{"compound": "Ba2SnGe", "space_group": "P21/m", "method": "r2SCAN", "calculated band gap with SOC [eV]": 0.00}
{"compound": "Hf2 In1 P1", "space_group": "R3m, #160", "method": "r2SCAN", "calculated band gap with SOC [eV]": 0.00}